First-principles data

Si2Cl6 on a free-standing WSe2 monolayer, undissociated, 0.66 molecules/nm² | r²SCAN+rVV10 | slab deformation energy: 0.00 eV | adsorbate deformation energy: 0.07 eV | ΔE_int of the deformed adsorbate and slab: -0.54 eV | nonlocal dispersion contribution to the adsorption energy: -0.44 eV
AsH3 adsorbed on amine-functionalized monoclinic HfO2(001) with bridging NH2 and bridging OH at 3.8 and 3.8 per nm², respectively, undissociated, 0.95 molecules/nm² | r²SCAN+rVV10 (remark: the surface is metastable, as it has a lower form) | slab deformation energy: 0.07 eV | adsorbate deformation energy: 0.01 eV | ΔE_int of the deformed adsorbate and slab: -0.53 eV | nonlocal dispersion contribution to the adsorption energy: -0.23 eV | ΔZPE of adsorption: 0.05 eV | top harmonic vibrational wavenumber of the adsorbate: 2221 cm^-1
NH2 on Ge(111) terminated by one H atom per surface Ge atom, undissociated, 0.80 molecules/nm² | r²SCAN+rVV10 (remark: at best metastable, as a reacted form is lower in r2SCAN+rVV10; a bond of the surface opens) | slab deformation energy: 1.75 eV | adsorbate deformation energy: 0.03 eV | ΔE_int of the deformed adsorbate and slab: -2.58 eV | nonlocal dispersion contribution to the adsorption energy: -0.12 eV | ΔZPE of adsorption: 0.18 eV | top harmonic vibrational wavenumber of the adsorbate: 3548 cm^-1
atomic N adsorbed on fluorinated α-Al2O3(0001), with 5.1 terminal F and 5.1 bridging F per nm², coverage 0.73 per nm² | r²SCAN+rVV10 (remark: a bond of the surface opens) | slab deformation energy: 2.44 eV | ΔE_int of the deformed adsorbate and slab: -2.59 eV | nonlocal dispersion contribution to the adsorption energy: -0.11 eV | ΔZPE of adsorption: 0.09 eV | top harmonic vibrational wavenumber of the adsorbate: 967 cm^-1
SiMe3(OMe) adsorbed on Si(111), with one H on each top Si atom, coverage 0.87 per nm², intact | r²SCAN+rVV10 | slab deformation energy: 0.00 eV | adsorbate deformation energy: 0.00 eV | ΔE_int of the deformed adsorbate and slab: -0.30 eV | nonlocal dispersion contribution to the adsorption energy: -0.26 eV
XeF2 on GaN(0001) terminated by a 3:1 mix of NH2 and NH3 on the top Ga atoms, undissociated, 0.95 molecules/nm² | r²SCAN+rVV10 (remark: the slab has an unscreened polarization field; at best metastable, as a reacted form is lower in r2SCAN+rVV10) | slab deformation energy: 0.01 eV | adsorbate deformation energy: 0.00 eV | ΔE_int of the deformed adsorbate and slab: -0.35 eV | nonlocal dispersion contribution to the adsorption energy: -0.18 eV | ΔZPE of adsorption: 0.01 eV | top harmonic vibrational wavenumber of the adsorbate: 536 cm^-1
C2H6/β-Si3N4(0001) adsorption system, bare surface, undissociated, 0.67 molecules/nm² | r²SCAN+rVV10 (remark: the surface is metastable, as it has a lower form; at best metastable, as a reacted form is lower in r2SCAN+rVV10) | slab deformation energy: 0.11 eV | adsorbate deformation energy: 0.13 eV | ΔE_int of the deformed adsorbate and slab: -0.81 eV | nonlocal dispersion contribution to the adsorption energy: -0.20 eV
CF2 adsorbed on bare rutile GeO2(110), coverage 0.93 per nm², intact | r²SCAN+rVV10 | slab deformation energy: 2.09 eV | adsorbate deformation energy: 0.09 eV | ΔE_int of the deformed adsorbate and slab: -4.40 eV | nonlocal dispersion contribution to the adsorption energy: -0.25 eV | ΔZPE of adsorption: 0.13 eV | top harmonic vibrational wavenumber of the adsorbate: 1157 cm^-1